Simulation summary

HSE06 on r2SCAN+rVV10 geometries predicts that vacancy-compensated La-doped Hf0.5Zr0.5O2 (monoclinic, P21/c) with 12.5% La on cation sites and 3.12% vacancies on O sites (in-plane lattice fixed to the polar phase's (001) plane at +2% biaxial strain, most stable orientation of this phase, one Hf14Zr14La4O62 special quasirandom structure) (remark: not checked against measurements; the polar phase is strongly distorted) has a total energy relative to the ferroelectric orthorhombic (Pca2_1) film of -47.8 meV per formula unit. PBEsol predicts that the antipolar Pbca phase of ZrO2 with 12.5% Ti substitution on the cation sublattice (in-plane lattice fixed to the polar phase's (001) plane at +2% biaxial strain, most stable orientation of this phase, one Zr28Ti4O64 special quasirandom structure) (remark: not checked against measurements) has a total energy relative to the ferroelectric orthorhombic (Pca2_1) film of 1.8 meV per formula unit. r2SCAN+rVV10 predicts that Lu:Hf0.5Zr0.5O2 in the antipolar Pbca phase, 6.25 cation% Lu, with compensating V_O on 1.56% of O sites (in-plane lattice fixed to the polar phase's (111) plane at 0% biaxial strain, most stable orientation of this phase, one Hf15Zr15Lu2O63 special quasirandom structure) (remark: not checked against measurements) has a total energy relative to the ferroelectric orthorhombic (Pca2_1) film of -13.5 meV per formula unit. r2SCAN predicts that tetragonal (P42/nmc) HfO2 with Mg on 6.25% of the cation sites and compensating vacancies on 3.12% of the O sites (clamped to the polar phase's (001) plane at -2% biaxial strain, in its own lowest orientation, one quasi-random Hf30Mg2O62 cell) (remark: the same calculation in r2SCAN+rVV10 missed its lab check; the tetragonal cell is distorted, and is tetragonal only on average) has a total energy relative to the ferroelectric orthorhombic (Pca2_1) film of 7.3 meV per formula unit. LDA gives Zn-doped tetragonal (P42/nmc) Hf0.5Zr0.5O2 with Zn on 3.12% of cation sites and compensating vacancies on 1.56% of O sites (in-plane lattice fixed to the polar phase's (001) plane at 0% biaxial strain, most stable orientation of this phase, one Zr16Hf15ZnO63 special quasirandom structure) (remark: the same calculation in r2SCAN+rVV10 missed its lab check) a total energy relative to the ferroelectric orthorhombic (Pca2_1) film of 29.3 meV per formula unit. HSE06 on r2SCAN+rVV10 geometries gives antipolar o-HfO2 (Pbca) with 6.25% of cation sites occupied by Y and 6.25% by Nb (in-plane lattice fixed to the polar phase's (001) plane at 0% biaxial strain, most stable orientation of this phase, one Hf28Y2Nb2O64 special quasirandom structure) (remark: not checked against measurements) a total energy relative to the ferroelectric orthorhombic (Pca2_1) film of -8.6 meV per formula unit. HSE06 on r2SCAN+rVV10 geometries predicts that antipolar orthorhombic (Pbca) ZrO2 (clamped to the polar phase's (011) plane at -3% biaxial strain, in its own lowest orientation) (remark: not checked against measurements) has a total energy relative to the ferroelectric orthorhombic (Pca2_1) film of -14.0 meV per formula unit. PBEsol predicts that vacancy-compensated Ba-doped Hf0.5Zr0.5O2 (monoclinic, P21/c) with 3.12% Ba on cation sites and 1.56% vacancies on O sites (in-plane lattice fixed to the polar phase's (001) plane at +1% biaxial strain, most stable orientation of this phase, one Zr16Hf15BaO63 special quasirandom structure) (remark: not checked against measurements) has a total energy relative to the ferroelectric orthorhombic (Pca2_1) film of -38.4 meV per formula unit. r2SCAN+rVV10 predicts that polar orthorhombic (Pca21) HfO2 with Gd on 6.25% of the cation sites and compensating vacancies on 1.56% of the O sites (clamped to the polar phase's (111) plane at -1% biaxial strain, in its own lowest orientation, one quasi-random Hf30Gd2O63 cell) (remark: not checked against measurements) has a total energy relative to the ferroelectric orthorhombic (Pca2_1) film of 0.0 meV per formula unit. PBEsol gives polar orthorhombic (Pca21) Hf0.5Zr0.5O2 with Mg on 6.25% of the cation sites and compensating vacancies on 3.12% of the O sites (clamped to the polar phase's (001) plane at -2% biaxial strain, in its own lowest orientation, one quasi-random Hf15Zr15Mg2O62 cell) (remark: not checked against measurements) a total energy relative to the ferroelectric orthorhombic (Pca2_1) film of -24.5 meV per formula unit. PBEsol gives monoclinic (P21/c) HfO2 with uncompensated vacancies on 3.12% of the O sites (clamped to the polar phase's (001) plane at -2% biaxial strain, in its own lowest orientation, Hf32O62 cell) (remark: not checked against measurements) a total energy relative to the ferroelectric orthorhombic (Pca2_1) film of -43.6 meV per formula unit. LDA gives Ba-doped polar orthorhombic ZrO2 (Pca2₁) with Ba on 6.25% of cation sites and charge-compensating vacancies on 3.12% of O sites (in-plane lattice fixed to the polar phase's (111) plane at -2% biaxial strain, most stable orientation of this phase, one Zr30Ba2O62 special quasirandom structure) (remark: not checked against measurements) a total energy relative to the ferroelectric orthorhombic (Pca2_1) film of 0.0 meV per formula unit. r2SCAN+rVV10 gives polar orthorhombic (Pca21) ZrO2 with La on 6.25% of the cation sites and compensating vacancies on 1.56% of the O sites (clamped to the polar phase's (001) plane at -1% biaxial strain, in its own lowest orientation, one quasi-random Zr30La2O63 cell) (remark: not checked against measurements) a total energy relative to the ferroelectric orthorhombic (Pca2_1) film of 0.0 meV per formula unit. r2SCAN gives vacancy-compensated Sr-doped HfO2 (monoclinic, P21/c) with 6.25% Sr on cation sites and 3.12% vacancies on O sites (in-plane lattice fixed to the polar phase's (111) plane at 0% biaxial strain, most stable orientation of this phase, one Hf30Sr2O62 special quasirandom structure) (remark: not checked against measurements; the monoclinic phase is strongly distorted) a total energy relative to the ferroelectric orthorhombic (Pca2_1) film of 21.7 meV per formula unit. PBEsol predicts that vacancy-compensated Sc-doped HfO2 (monoclinic, P21/c) with 6.25% Sc on cation sites and 1.56% vacancies on O sites (in-plane lattice fixed to the polar phase's (111) plane at -1% biaxial strain, most stable orientation of this phase, one Hf30Sc2O63 special quasirandom structure) (remark: not checked against measurements; the monoclinic phase is strongly distorted) has a total energy relative to the ferroelectric orthorhombic (Pca2_1) film of 17.1 meV per formula unit. r2SCAN+rVV10 gives antipolar o-ZrO2 (Pbca) with 6.25% of cation sites occupied by La and 6.25% by Nb (in-plane lattice fixed to the polar phase's (001) plane at 0% biaxial strain, most stable orientation of this phase, one Zr28La2Nb2O64 special quasirandom structure) (remark: not checked against measurements) a total energy relative to the ferroelectric orthorhombic (Pca2_1) film of -11.2 meV per formula unit. LDA gives vacancy-compensated La-doped HfO2 (monoclinic, P21/c) with 6.25% La on cation sites and 1.56% vacancies on O sites (in-plane lattice fixed to the polar phase's (001) plane at +1% biaxial strain, most stable orientation of this phase, one Hf30La2O63 special quasirandom structure) (remark: not checked against measurements) a total energy relative to the ferroelectric orthorhombic (Pca2_1) film of -22.6 meV per formula unit. LDA gives monoclinic (P21/c) Hf0.5Zr0.5O2 with Ce on 12.5% of the cation sites (clamped to the polar phase's (001) plane at 0% biaxial strain, in its own lowest orientation, one quasi-random Hf14Zr14Ce4O64 cell) (remark: not checked against measurements) a total energy relative to the ferroelectric orthorhombic (Pca2_1) film of -8.6 meV per formula unit. r2SCAN predicts that Lu-doped polar orthorhombic ZrO2 (Pca2₁) with Lu on 6.25% of cation sites and charge-compensating vacancies on 1.56% of O sites (in-plane lattice fixed to the polar phase's (111) plane at -2% biaxial strain, most stable orientation of this phase, one Zr30Lu2O63 special quasirandom structure) (remark: not checked against measurements) has a total energy relative to the ferroelectric orthorhombic (Pca2_1) film of -0.8 meV per formula unit. r2SCAN+rVV10 predicts that Y-doped polar orthorhombic ZrO2 (Pca2₁) with Y on 12.5% of cation sites and charge-compensating vacancies on 3.12% of O sites (in-plane lattice fixed to the polar phase's (001) plane at -2% biaxial strain, most stable orientation of this phase, one Zr28Y4O62 special quasirandom structure) (remark: not checked against measurements; a more distorted form of the stress-free polar phase is lower) has a total energy relative to the ferroelectric orthorhombic (Pca2_1) film of -24.7 meV per formula unit. HSE06 on r2SCAN+rVV10 geometries gives vacancy-compensated Zn-doped ZrO2 (monoclinic, P21/c) with 3.12% Zn on cation sites and 1.56% vacancies on O sites (in-plane lattice fixed to the polar phase's (111) plane at +2% biaxial strain, most stable orientation of this phase, one Zr31ZnO63 special quasirandom structure) (remark: not checked against measurements) a total energy relative to the ferroelectric orthorhombic (Pca2_1) film of -14.2 meV per formula unit. LDA gives In:ZrO2 in the antipolar Pbca phase, 6.25 cation% In, with compensating V_O on 1.56% of O sites (in-plane lattice fixed to the polar phase's (001) plane at -2% biaxial strain, most stable orientation of this phase, one Zr30In2O63 special quasirandom structure) (remark: not checked against measurements) a total energy relative to the ferroelectric orthorhombic (Pca2_1) film of -42.5 meV per formula unit. HSE06 on r2SCAN+rVV10 geometries predicts that titanium-doped o-HfO2 (Pbcn), dopant content 12.5% of cation sites (in-plane lattice fixed to the polar phase's (111) plane at +2% biaxial strain, most stable orientation of this phase, one Hf28Ti4O64 special quasirandom structure) (remark: not checked against measurements) has a total energy relative to the ferroelectric orthorhombic (Pca2_1) film of -22.4 meV per formula unit. r2SCAN+rVV10 predicts that antipolar orthorhombic (Pbca) Hf0.5Zr0.5O2 with Er on 6.25% of the cation sites and compensating vacancies on 1.56% of the O sites (clamped to the polar phase's (111) plane at -2% biaxial strain, in its own lowest orientation, one quasi-random Hf15Zr15Er2O63 cell) (remark: not checked against measurements) has a total energy relative to the ferroelectric orthorhombic (Pca2_1) film of -14.2 meV per formula unit.